Computed values

GGA-PBEsol predicts that CaLaNi [I4mm] has a volume of 26 Å³ per atom.
GGA-PBEsol gives Na3BiS4 [I-43m] (on the lattice of Na3SbS4) a calculated smallest direct gap of 0.651 eV.
GGA-PBEsol gives Mg2Au3Sb [P-3m1] (remark: without LO-TO splitting) a top optical phonon of 250 cm⁻¹.
EAM (force field) gives FeNi<sub>2</sub>Ag [R-3m] a bulk modulus of 125 GPa.
GGA-PBEsol predicts that K2BeGeTe4 [I-4] (+3% biaxial strain in the (001) plane) has an energy relative to the unstrained cell of 7.756 meV/atom and a mean in-plane stress, positive in tension of 1.228 GPa.
GGA-PBEsol predicts that Mg<sub>2</sub>Rh [P-3m1] has a lowest optical phonon at the zone centre (negative if imaginary) of 100.2 cm⁻¹, a resistivity from phonons at 300 K (in the basal plane) of 11.10 μΩ cm, a resistivity from phonons at 300 K (along c) of 13.99 μΩ cm, an electron-phonon coupling constant λ of 0.268 and an electrons' mean free path at 300 K of 11.85 nm.
WC gives vanadium monoselenide [P6<sub>3</sub>/mmc] (remark: not the ground state) a density of states within about 0.2 eV of the Fermi level of 0.966 states/eV per atom, a mean Fermi velocity of 2.374 10⁵ m/s, a spin polarisation near the Fermi level of 58.85 % and a largest spin moment on one atom of 2.262 μB.
r²SCAN gives TaNbAsP [Pc] ((010) biaxial strain, ε = +1%) a lowest optical phonon at the zone centre (negative if imaginary) of 117.3 cm⁻¹.
N12 gives Ba<sub>2</sub>Ag<sub>2</sub>S<sub>2</sub>Se [C2/m] ((001) biaxial strain, ε = -1.5%) an energy relative to the unstrained cell of 3.726 meV/atom and a mean in-plane stress, positive in tension of -1.356 GPa.
GGA-PBEsol predicts that Si<sub>3</sub>Se<sub>4</sub> [Pbam] (uniaxial [010] strain of +0.8%) (remark: doubtful: it relaxed to a cell whose proportions differ from the given one's by over 8%) has a volume of 21 Å³ per atom.
mBEEF gives YClIBr [C2] (remark: doubtful) a hole mass (harmonic mean over directions) of 1.710 m_e.
GGA-PBEsol predicts that diamond cubic silicon (remark: without LO-TO splitting) has a top optical phonon of 508 cm⁻¹. In the lab, it shows a highest zone-centre phonon of 520.2 cm⁻¹ (diamond, single crystal, 298 K, Raman scattering).
HSE predicts that Pb<sub>3</sub>Zn<sub>2</sub>Se<sub>5</sub> [R3m] has a calculated band gap of 1.3 eV.
SOGGA11 gives In<sub>2</sub>SeMoO<sub>8</sub> [Cmmm] an energy of formation of -1.0 eV per atom.
PET-OMat-S (machine-learned potential) predicts that Al<sub>3</sub>Rh<sub>2</sub> [P-3m1] has a lowest optical phonon at the zone centre (negative if imaginary) of 160.6 cm⁻¹.
r²SCAN predicts that Fe3NiB2 [Fmm2] has a lowest optical phonon at the zone centre (negative if imaginary) of 133.0 cm⁻¹.